DFT results

LDA predicts that Ta5VC6 (P-3m1) has a theoretical band gap of 0.0 eV.